C₂Li₂ (Immm, no. 71), gap: HSE06 by the Bethe-Salpeter equation (on r2SCAN's bands, from HSE06's gap) => photon energy of the first bright exciton (counted from HSE06's gap) 4.06 eV
vacancy-ordered double perovskite Cl₆Rb₂Te (Fm3̄m, no. 225), gap: HSE06 by the Bethe-Salpeter equation (on r2SCAN's bands, from HSE06's gap) => photon energy of the first bright exciton (counted from HSE06's gap) 2.68 eV
alpha-Li₃N, gap: HSE06 by the Bethe-Salpeter equation (on r2SCAN's bands, from HSE06's gap) => photon energy of the first bright exciton (counted from HSE06's gap) 2.05 eV
RbBH4 (F-43m), gap: HSE06 by the Bethe-Salpeter equation (on r2SCAN's bands, from HSE06's gap) => photon energy of the first bright exciton (counted from HSE06's gap) 5.46 eV
Tl2MoO4 (C2), gap: HSE06 by the Bethe-Salpeter equation (on r2SCAN's bands, from HSE06's gap) => photon energy of the first bright exciton (counted from HSE06's gap) 3.47 eV
CsCuCdI6 (P2), gap: HSE06 by the Bethe-Salpeter equation (on r2SCAN's bands, from HSE06's gap) => photon energy of the first bright exciton (counted from HSE06's gap) 1.34 eV
CF₂KO₃Y (R3m, no. 160), gap: HSE06 by the Bethe-Salpeter equation (on r2SCAN's bands, from HSE06's gap) => photon energy of the first bright exciton (counted from HSE06's gap) 6.04 eV
Br₆InKZr (R3, no. 146), gap: HSE06 by the Bethe-Salpeter equation (on r2SCAN's bands, from HSE06's gap) => photon energy of the first bright exciton (counted from HSE06's gap) 2.42 eV
CuLi₄P₃Ti (Imm2, no. 44), gap: HSE06 by the Bethe-Salpeter equation (on r2SCAN's bands, from HSE06's gap) => photon energy of the first bright exciton (counted from HSE06's gap) 1.80 eV
rock-salt BaO (Fm-3m), gap: HSE06 by the Bethe-Salpeter equation (on r2SCAN's bands, from HSE06's gap) => photon energy of the first bright exciton (counted from HSE06's gap) 3.17 eV
RbTl3Br4 (Pm-3m), gap: HSE06 by the Bethe-Salpeter equation (on r2SCAN's bands, from HSE06's gap) => photon energy of the first bright exciton (counted from HSE06's gap) 2.58 eV
La2O2Te (I4/mmm), gap: HSE06 by the Bethe-Salpeter equation (on r2SCAN's bands, from HSE06's gap) => photon energy of the first bright exciton (counted from HSE06's gap) 2.76 eV